Simulation summary

- InLuGe₂O₇ [C2/m, No. 12], on the lattice of InScGe2O7: PBEsol mean nearest-neighbour distance 1.812 Å, average distance from the Lu site to its 6 nearest neighbors 2.182 Å